crystal & space group & case & functional & remark & result \\
\hline
Co4AuSe8 & F-43m & - & r²SCAN & - & mean Bader charge on cobalt atoms 0.55 e; mean Bader charge on gold atoms 0.05 e; mean Bader charge on selenium atoms -0.28 e \\
triclinic Zr₂ON₂ & P1 & - & r²SCAN & - & average volume per atom 12 Å3/atom \\
HgCrO4 & Cmcm & - & r2SCAN shifted to the HSE06 gap & - & long-wavelength refractive index 2.23; ion-clamped dielectric constant 4.95; real refractive index (589 nm) 2.36; long-wavelength birefringence 0.034; refractive-index anisotropy at 589 nm 0.049; optical absorption edge at 1 μm⁻¹ (direct transitions only) 3.13 eV \\
tetragonal cesium iridium oxide CsIrO₄ & I4₁/a & - & r²SCAN & - & conduction-band density-of-states effective mass 16 mₑ; 300 K effective density of conduction-band states N_C 1.6e+21 per cm³; energy of the next same-spin conduction band above the lowest conduction band 0.00 eV; hole mass 37 mₑ; m_h* (DOS) 18 mₑ; N_v at room temperature 1.9e+21 per cm³ \\
monoclinic Y-Cu-Ga compound Y₃Cu₂Ga₄ & C2/m & - & r²SCAN & - & formation energy per atom -0.6 eV atom⁻¹ \\
hexagonal thallium cobalt chloride TlCoCl₃ & P6₃/mmc & - & r2SCAN+U & - & slope of E_g versus pressure -58.6 meV/GPa; calculated band-gap deformation potential dE_g/d ln V 1.43 eV; calculated volume deformation potential of the minimum direct band gap 1.43 eV; volume scaling exponent of the magnetic moment 0.06; incompressibility K 24.3 GPa \\
triclinic C₈H₁₀CuN₄O₆ & P-1 & - & r2SCAN+rVV10 & - & average volume per atom 9 Å3/atom \\
orthorhombic silver cadmium vanadium oxide AgCdVO₄ & Pnma & - & r²SCAN & - & elastic tensor component C44 28.1 GPa; elastic tensor component C55 32.9 GPa; elastic tensor component C66 31.0 GPa \\
tetragonal MgCuSi₄O₁₀ & P4/ncc & - & r2SCAN+U & - & magnetic moment 0.1 Bohr magnetons per atom \\
C2H6MnO6S & Fddd & - & r2SCAN+U+rVV10 shifted to the HSE06 gap & - & real part of the refractive index for E ∥ a at 589 nm 1.65; n (E ∥ b, λ = 589 nm) 1.60; n_c(589 nm) 1.61 \\
monoclinic C₆H₈O₆ & P2₁ & - & r2SCAN+rVV10 & - & ⟨V_Bader⟩(C) 5.9 Å³; ⟨V_Bader⟩(H) 4.0 Å³; ⟨V_Bader⟩(O) 14.8 Å³ \\
monoclinic Ca₂Tl₃SbO₆ & C2/m & - & r²SCAN & - & electron effective mass m* 0.34 mₑ \\
Am4Cm6O19 & Cm & - & r²SCAN & - & total moment μ_tot 58 μB per formula unit; magnetisation μ_0M 1.69 T; spin polarisation P(E_F) 100 % \\
monoclinic C₁₉H₁₇N & P2₁ & - & r2SCAN+rVV10 & - & elastic tensor component C11 15.8 GPa; elastic tensor component C12 9.4 GPa; elastic tensor component C13 9.0 GPa; elastic tensor component C22 12.0 GPa; elastic tensor component C23 9.9 GPa; elastic tensor component C33 12.4 GPa \\
orthorhombic Hf-Zr-In compound Hf₅ZrIn₆ & Cmmm & - & r²SCAN & - & ρ × λ (worst axis) 17.8 ×10⁻¹⁶ Ω m² \\
orthorhombic cobalt ruthenium oxide CoRu₂O₆ & Cmmm & - & r2SCAN+U & - & 3d orbital population per Co atom (occupied states) 7.0; mean energy of the filled cobalt 3d states measured from the Fermi level -4.31 eV; 4d orbital population per Ru atom (occupied states) 5.7; mean energy of the filled ruthenium 4d states measured from the Fermi level -4.24 eV; 2p orbital population per O atom (occupied states) 4.9; mean energy of the filled oxygen 2p states measured from the Fermi level -4.26 eV \\
tetragonal Fe₂Ag₂Sr₃O₅S₂ & I4/mmm & - & r²SCAN & - & Néel transition temperature 613 K; T_MFA 1370 K; asymptotic Curie temperature -1560 K; width of the magnon spectrum 146 meV; spin-wave velocity along the fastest direction 51 km/s \\
rhombohedral titanium iridium selenide Ti₃IrSe₆ & R-3 & - & r²SCAN & - & real relative permittivity (n² − k²) at 633 nm 2.7; imaginary permittivity ε″ at 633 nm 10 \\
hexagonal Sr-Ga-Sn compound SrGaSn & P-6m2 & Sn-119 Moessbauer spectrometry & r²SCAN & - & chemical isomer shift of tin relative to SnO₂ or CaSnO₃ 1.81 mm/s; quadrupolar splitting for Sn 0.85 mm/s; V_zz(Sn) -10.3 ×10²¹ V/m²; η_Q(Sn) 0.00 \\
triclinic GeTeSe & P1 & - & r2SCAN+rVV10 shifted to the HSE06 gap & - & long-wavelength refractive index 3.48; ion-clamped dielectric constant 12.1; real refractive index (589 nm) 3.71; long-wavelength birefringence 0.472; refractive-index anisotropy at 589 nm 1.317; optical absorption edge at 1 μm⁻¹ (direct transitions only) 0.78 eV \\
tetragonal Cr-Rh-Ag-Ga compound CrRh₄AgGa₂ & P4/mmm & - & r²SCAN & - & plasma frequency 2.98 eV; root mean square (RMS) electron velocity on the Fermi surface 3.92 ×10⁵ m/s; resistivity–mean free path product (ρλ) 24.7 ×10⁻¹⁶ Ω m²; lowest plasma frequency ω_p 2.86 eV; Drude plasma energy (maximum over directions) 3.04 eV; ρλ along the most favorable axis 24.3 ×10⁻¹⁶ Ω m² \\
trigonal Zr₆CN₂ & P-31m & - & r²SCAN & - & Im ε_inter at ħω = 0.5 eV 22; Im ε_inter at ħω = 0.75 eV 26; Im ε_inter at ħω = 1 eV 26; Im ε_inter at ħω = 1.25 eV 20; Im ε_inter at ħω = 1.5 eV 17; Im ε_inter at ħω = 2 eV 16 \\
trigonal lead iridium oxide PbIr₂O₆ & P-31m & - & r²SCAN & - & unscreened Drude plasma frequency ħω_p 2.05 eV; unscreened plasma energy (minimum over polarisation directions) 1.89 eV; lowest plasmon frequency 10.39 eV; solar absorptance α_s (opaque) 62 %; T_vis of a 10 nm film 72 %; hyperbolic bandwidth 0.20 eV \\
Ta3Al2C & P4132 & - & r²SCAN & metallic, and in good metals electrons carry most of the heat & κ_e (Wiedemann–Franz, 300 K) 10 W/m·K; Pugh ratio (K/G) 1.64; longitudinal sound velocity 5.88 km/s; transverse wave speed c_T 3.41 km/s; average acoustic velocity 3.79 km/s; Debye characteristic temperature 461 K; minimum lattice thermal conductivity κ_min 1.2 W/m·K \\